Computed values

Q: What does r2SCAN-D4//ωB97X-D3(BJ) give for the fragmentation of gaseous TiCl3(OSiH3) into TiCl3 and SiH3O⁻ upon electron capture (remark: not checked against measurements)?
A: The thermochemical reaction threshold ΔE(0 K) is 1.75 eV.